{"compound": "Pd3S(001) deposited on CoSi2(110)", "method": "r2SCAN+rVV10", "remark": "the work of separation and contact potential missed their lab checks", "work function of Pd3S minus that of CoSi2 [eV]": 0.24}
{"compound": "Ca2LaAu", "space_group": "Pnma", "method": "r2SCAN", "Au-site Vzz [×10²¹ V/m²]": 21.7, "asymmetry parameter η of the Au EFG tensor": 0.89, "abs(CQ) for Au [MHz]": 287, "highest NQR transition frequency for Au [MHz]": 162}
{"compound": "NbPt2Cu", "space_group": "Pmmn", "method": "r2SCAN", "Pt-site Vzz [×10²¹ V/m²]": 5.78, "asymmetry parameter η of the Pt EFG tensor": 0.32}
{"compound": "Pb2ZrTiO6(110) [perovskite (100)]/tetragonal PbTiO3(100)", "method": "r2SCAN+rVV10 with HSE06 band edges", "conduction-band edge of Pb2ZrTiO6 above that of PbTiO3 [eV]": 0.28}
{"compound": "Ba2Mg2Sb3", "space_group": "C2/m", "method": "r2SCAN + spin-orbit coupling", "remark": "The undoped crystal's own electrons and holes change the coefficient by 10 μV/K or more up to 10¹⁸ per cm³ at 600 K and up to 10¹⁹ at 900 K, and the second set's often at heavier doping and lower temperature too. Those values hang on the gap, and on giving electrons and holes the same relaxation time. r2SCAN usually makes a gap too narrow. HSE06 gives these bands a gap of 0.68 eV", "Seebeck coefficient S of the undoped material at 300 K [μV K⁻¹]": -11}
{"compound": "ScAuAl2", "space_group": "Cmcm", "method": "r2SCAN", "abs(CQ) for Au [MHz]": 316, "highest NQR transition frequency for Au [MHz]": 159}
{"compound": "monoclinic wolframite ScNbO4", "system": "Zr_Sc center, growth conditions most conducive to defect formation", "method": "r2SCAN with HSE06 band edges", "remark": "further charges may be stable", "formation energy E_f of the defect with charge 0 for a Fermi level at the top of the valence band [eV]": 0.65}
{"compound": "W2O3(PO4)2", "space_group": "Pnma", "system": "Nb_W center, 4c site (0.2, 0.25, 0.6), most favorable growth conditions for this defect", "method": "r2SCAN with HSE06 band edges", "energy of defect formation with the Fermi level at the gap centre [eV]": 1.73}
{"compound": "BaAg2SiSe3S", "space_group": "P1", "method": "r2SCAN+rVV10", "rms displacement u_rms of Ag along [100] at T = 298 K [Å]": 0.177, "Ag rms displacement from equilibrium along b, ⟨u_b²⟩^(1/2), at 298 K [Å]": 0.175, "Ag c-axis RMS displacement at 298 K [Å]": 0.181, "rms displacement u_rms of Ba along [100] at T = 298 K [Å]": 0.115, "Ba rms displacement from equilibrium along b, ⟨u_b²⟩^(1/2), at 298 K [Å]": 0.121, "Ba c-axis RMS displacement at 298 K [Å]": 0.113}
{"compound": "Co3Cr3Te2O16", "space_group": "Cm", "method": "r2SCAN+U", "electron effective mass along b [m₀]": 2.5, "conduction-band effective mass along a [m₀]": 3.5, "me*[001] [m₀]": 25}
{"compound": "La4PdSn", "space_group": "P21/m", "system": "119Sn Mössbauer spectrum", "method": "r2SCAN", "Sn quadrupole splitting [mm/s]": -0.32, "Sn-site Vzz [×10²¹ V/m²]": 3.74, "asymmetry parameter η of the Sn EFG tensor": 0.47}
{"compound": "NiSi2(111)/Si(111) interface (type A) with interstitial Cl", "system": "1.95×10¹⁴/cm²", "method": "HSE06", "remark": "another sort of site lies lower; an idealized interface; the same calculation in r2SCAN failed its lab check", "energy of an interstitial in Si away from the interface, relative to the main interface site [eV]": 0.64, "interstitial site energy at the interface, referenced to the main interface site [eV]": 0.00, "impurity energy on the Si sublattice in the first atomic plane of NiSi2, referenced to the principal interfacial site [eV]": -0.70, "ΔE (main interface site → interstitial site in bulk NiSi2) [eV]": 3.10}
{"compound": "CrMnAlB2", "space_group": "Amm2", "method": "r2SCAN + spin-orbit coupling", "magnetocrystalline anisotropy constant [MJ/m³]": 0.044, "anisotropy energy E_ani [meV per magnetic atom]": 0.0065}
{"compound": "MnAuSe2", "space_group": "Ibam", "method": "r2SCAN+rVV10", "abs(CQ) for Au [MHz]": 529, "highest NQR transition frequency for Au [MHz]": 270}
{"compound": "Mg3P2", "space_group": "Ia-3", "system": "at 300 K", "method": "r2SCAN", "lattice thermal conductivity (kL) [W/m-K]": 7.1, "κ_lat (grain size 100 nm) [W/m-K]": 4.0, "lattice thermal diffusivity αL [mm²/s]": 4.2}
{"compound": "MnCo4Al5", "space_group": "P4/mmm", "method": "r2SCAN + spin-orbit coupling", "magnetocrystalline anisotropy constant [MJ/m³]": -0.0079, "anisotropy energy E_ani [meV per magnetic atom]": -0.0012}